compound & space group & case & functional & remark & result \\
\hline
gas-phase reaction Zr(OEt)4 → Zr(OH)(OEt)3 + C2H4 & - & - & transition-state theory on CCSD(T)//PBE0-D3(BJ) & not checked against measurements & log10 of the high-pressure rate constant in s⁻¹ (200 °C) -16.8; log10 of the high-pressure rate constant in s⁻¹ (300 °C) -11.3; log10 of the high-pressure rate constant in s⁻¹ (400 °C) -7.4 \\
aluminum (111) surface, bare before adsorption, with 1.2 × 10¹⁴ Br atoms/cm² adsorbed & - & reaction 1/2 Br2(g) → Br(surface), in-plane supercell area: 0.83 nm2 & r²SCAN+rVV10 & this method missed its lab check & mean reaction energy (from zero up to this coverage) -1.90 eV \\
Pca2₁ Hf$_{0.5}$Zr$_{0.5}$O$_2$ with 6.25% Ga on cation sites, compensated by vacancies on 1.56% of O sites & - & (111) film, 0% biaxial strain, Hf$_{15}$Zr$_{15}$Ga$_2$O$_{63}$ SQS cell, single domain, axis 1 = long axis, axis 3 ∥ P (fluorite reference) & PBEsol & not checked against measurements & piezoelectric constant d33,f of a clamped film (along its normal) -3.04 pm/V \\
gas-phase dissociative electron attachment e⁻ + SiMe2(OtBu) → SiMe(OtBu) + CH3⁻ & - & - & B2GP-PLYP-D3(BJ)//ωB97X-D3(BJ) & not checked against measurements & thermochemical threshold energy at 0 K 2.25 eV \\
the gas-phase dissociative electron attachment e⁻ + Co(acac)3 → Co(acac)2 + acac⁻ & - & acac: acetylacetonato & PBE0-D3(BJ)//ωB97X-D3(BJ) & not checked against measurements & thermochemical threshold energy at 0 K -1.11 eV \\
2×1-reconstructed Si(100) slab with both atoms of every dimer singly H-terminated & - & N atom (in N2, which has no bond to the surface; bonded to N; one of 2 alike) of reacted N2O (split into N2 (with no bond to the surface) and O (on Si)), surface coverage 0.85 nm⁻² & r²SCAN ΔSCF on r²SCAN+rVV10 geometries & other products may be lower; less sure, as electrons probably drifted into a level that the hole pulls down; a charge-transfer final state, so the main line may lie higher & core-level N 1s binding energy (from the vacuum level of the adsorbate-free surface, calibrated to one measured line) 405.94 eV \\
Pca2₁ Hf$_{0.5}$Zr$_{0.5}$O$_2$ with 6.25% Ga on cation sites, compensated by vacancies on 1.56% of O sites & - & fully relaxed, single Hf$_{15}$Zr$_{15}$Ga$_2$O$_{63}$ SQS & HSE06 & not checked against measurements & lattice constant a 5.256 Å; lattice constant b 5.033 Å; lattice constant c 5.068 Å \\
decomposition of chemisorbed or physisorbed CoCl$_2$ to surface-bound CoCl and Cl on Co/Si-terminated CoSi$_2$(110) & - & - & harmonic transition-state theory on RPBE//rev-vdW-DF2 & it probably has a faster way to split & log10 of the forward rate constant in s⁻¹ (200 °C) 10.1; log10 of the forward rate constant in s⁻¹ (300 °C) 10.7; log10 of the forward rate constant in s⁻¹ (400 °C) 11.2; log10 of the backward rate constant in s⁻¹ (300 °C, per site at unit coverages) 3.5; log10 of the reaction probability per collision from the gas (300 °C) 0.0 \\
NH$_2$/NH-terminated amorphous Si$_3$N$_4$ (4.3 NH$_2$/nm², 4.3 NH/nm²) & - & reaction Mo(cht)(CO)3 → Mo(cht)(CO)2* + CO (Mo(cht)(CO)3 = tricarbonyl(cycloheptatriene)molybdenum) at a full inhibitor layer of butanal (bound by butanal → C4H8O*; 0.9 per nm²), 1.16 nm² periodic slab model & r²SCAN+rVV10 & not checked against measurements; an unconfirmed saddle; its edge-sharing tetrahedra may be unusually reactive; one patch of a glass that a learned potential made; the slab has a lower form & transition-state energy (relative to the separated reactants) 0.47 eV; activation barrier (from the adsorbed state) 1.40 eV; shift of the transition-state energy by the inhibitor (inhibited less uninhibited surface, each at its best site) -0.10 eV \\
aqueous cleavage of the Zn-O bond of Zn(OH)(H2O)2-OGa(OH)2(H2O) (a cluster model of an oxide of In, Ga, Zn or Sn, such as IGZO or ITO) by H2O2 (keeping its O-O bond) & - & pathway other than the lowest located, new ligand first coordinates at the metal center, 3 additional waters treated explicitly, 1 molar etchant & ωB97M-V/SMD//B3LYP-D4 & this method missed its lab check; the metal has fewer neighbors than in many solids, so may react far more easily than its film; the metal may hold too few waters; ωB97M-V's barriers on metals are below measured ones; forms with a further bridge, which can be much lower, were left out & Gibbs energy barrier at 25 °C (largest rise from the reactants or any minimum reached first) 20.1 kJ/mol \\
hexagonal pentatitanium trisilicide & P6$_3$/mcm, no. 193 & random substitution of silicon by titanium, concentration 17% on the silicon sublattice, 6.2 per 100 sites overall & LDA on PBEsol geometries & - & density of states at the Fermi level 0.84 states/(eV atom) \\
cubic diamond (carbon) & - & W$_\text{C}$ & r²SCAN with HSE06 band edges & such peaks were too low in GaN & emission peak if radiative (electron capture at charge +1) 3.75 eV \\
Si at the Σ19 (116)[1-10] symmetric tilt grain boundary in bcc Mo & - & substituting on the most compressed Mo site, one solute atom per 0.61 nm² & r2SCAN & this method missed its lab check & segregation energy from a substitutional site in bulk Mo (negative if bound) -1.62 eV \\
hexagonal elemental ruthenium & P6$_3$/mmc, no. 194 & Be solute atom at an Ru lattice site, coherent TB on (10-12), & r2SCAN & - & Bader charge of Be (on the tighter site in the fault plane) 1.50 e; distance from Be to its nearest atom (on the tighter site in the fault plane) 2.484 Å; Bader charge of Be (far from the fault) 1.41 e; distance from Be to its nearest atom (far from the fault) 2.623 Å; relaxation volume (far from the fault) -2.9 Å³ \\
gaseous AlCl(NH3) & - & name: amminechloroaluminium & ωB97M-V//ωB97X-D3(BJ) & not checked against measurements; the ion is at best metastable; a dipole-bound anion wouldn't show in this basis & adiabatic electron affinity (the anion is in loosely held pieces) -0.22 eV \\
the gas-phase dissociative ionization e⁻ + Zr(NH2)(NMe2) → Zr(NH2)⁺ + NMe2 + 2 e⁻ & - & - & r²SCAN-D4//ωB97X-D3(BJ) & not checked against measurements; a ground state's spin is unsure & thermochemical threshold energy at 0 K 9.66 eV \\